Computed values

r²SCAN run on amorphous InGaZnO4 of low density (4.75 g/cm³), O atom (bonded to 1 In and 2 Zn; 1.58 Å from the defect) at interstitial H (charge -1; as a hydroxyl; nearest metals Ga at 2.4 Å, Zn at 2.5 Å, In at 2.5 Å, Zn at 3.0 Å and In at 3.0 Å) (remark: such values missed their lab check; a learned potential made the glass; it may ionize in a larger cell; metals trap two of the electrons, and in HSE06 such forms are almost never as stable as charge +1) finished: ¹⁷O quadrupole coupling C_Q (eQV_zz/h) = 3.73 MHz, EFG asymmetry parameter η = 0.55